DFT results

Crystal & Symmetry & Case & Functional & Remark & Result \\
\hline
SrLaZn₂Si₂ & - & thin (112̄0)-oriented layer, around 8 Å in thickness, indices relative to the ordered structure's axes, outermost La exchanged for Gd & r2SCAN & - & computed band gap Eg 0.0 eV \\
MgScGa & P31m, trigonal & neutral vacant Sc site (Va_Sc), vs. pure elements, 27 atoms/cell & MACE-MPA-0 (machine-learned potential) & - & formation energy 2.4 eV \\
iron(II) diphosphate (Fe₂P₂O₇) & C2/m, monoclinic & Ge on the P site (Ge_P), 1 out of 6 & r2SCAN & doubtful: the reference from which the result counts may be unsound & ΔE_sub 0.6 eV \\
SrPdTe & P6̄m2, hexagonal & - & r2SCAN & - & average DOS within approximately ±0.4 eV of the Fermi level 0.108 states/eV per atom \\
NbW2MoTe8 & P3m1 & Sc substituting for W (site 1 of 2), 1 in 6 & TM & - & average DOS within approximately ±0.4 eV of the Fermi level 0.460 states/eV per atom \\
Au₈Ag₃Ga₂(110) surface & Cmmm, orthorhombic & t_film = 7.0 Å & r2SCAN & - & E_surf 0.8 J/m^2 \\
La₈SnSb₃Te₄ & R3̄m, rhombohedral & neutral vacant La site (Va_La) (next to 3 Sb and 3 Te), periodic cell with 32 atoms & r2SCAN & - & mean radial displacement of the defect's first coordination shell (positive outward) 0.019 Å; maximum displacement of a host atom from its unrelaxed position 0.072 Å \\
GaAl₄As₄Sb(100) surface & I4̄m2, tetragonal & t_film = 8.2 Å & HSE06 & - & E_surf 0.7 J/m^2 \\
CrVMoO₇ & P1̄, triclinic & Sn on the Cr site (Sn_Cr), 1 out of 4 & HSE06 & - & unit-cell edge length a 5.563 Å; lattice parameter b 6.718 Å; unit-cell parameter c 7.880 Å; average of the 6 shortest interatomic distances from the doping site 2.042 Å; relative change in mean atomic volume 2.790 % \\
ZrTaSeTe₃ & P3m1, trigonal & neutral vacant Te site (Va_Te) (site 1 of 3), vs. pure elements, 24 atoms/cell & r²SCAN+rVV10 & - & formation energy 1.8 eV \\
TiV₂N(100) surface & P4/nmm, tetragonal & t_film = 7.5 Å & PBEsol & - & average DOS within approximately ±0.2 eV of the Fermi level 0.992 states/eV per atom \\
Fe₂Al₃Si & Fd3̄m, cubic & Ga on the Si site (Ga_Si), 1 out of 4 & HSE06 & - & ΔE_sub 1.2 eV \\
CaZnSiGeN₄ & I4̄, tetragonal & - & WC & - & formation energy from the elements -0.7 eV per atom \\
LaCuIn2 & Cmcm & - & r2SCAN & - & average DOS within approximately ±0.2 eV of the Fermi level 0.399 states/eV per atom \\
Ca₃YHf₂As₆(010) surface & C2/m, monoclinic & t_film = 17.8 Å & HSEsol & - & WF 4.8 eV \\
ScPd7Ga2 & I4/mmm & - & PET-OMAD-S (machine-learned potential) & - & single-crystal elastic constant C44 46.88 GPa; polycrystalline Poisson's ratio ν (Hill average) 0.363; vL (polycrystal) 4.612 km s⁻¹; polycrystalline transverse sound velocity 2.140 km s⁻¹; θD from the mean sound velocity 286.0 K \\
KSnFI₂ & P2₁/m, monoclinic & atomically thin sheet, 2-layer stack & LDA & - & computed minimum direct band gap 2.673 eV \\
ScTiO & P4/nmm & - & r2SCAN & - & unit-cell edge length a 3.158 Å; unit-cell parameter c 7.973 Å \\
D022 NbPd3 & I4/mmm & Zn substituting for Pd (site 2 of 2), 1 in 27 & r²SCAN-L & doubtful: it includes the strain energy of another functional's geometry & ΔE_sub 0.3 eV \\
MgY₂Te₄ & I4₁/amd, tetragonal & Cu on the Mg site (Cu_Mg), 1 out of 4 & PBEsol+U & - & computed largest spacing between adjacent energy levels near the Fermi level 0.353 eV; computed occupied-unoccupied gap 0.000 eV \\
MoNiCu₂ & P4mm, tetragonal & - & PBEsol & - & average DOS within approximately ±0.4 eV of the Fermi level 0.664 states/eV per atom \\
Ba3EuH4Cl4 & I4mm & - & PET-OMat-S (machine-learned potential) & - & formation energy from the elements -1.7 eV per atom \\
LaRuIrGa₂(100) surface & I4̄m2, tetragonal & t_film = 6.5 Å & vdW-DF-cx & - & computed band gap Eg 0.0 eV \\
Sc₄Te₄Se & C2/m, monoclinic & - & r2SCAN & - & formation energy from the elements -1.5 eV per atom \\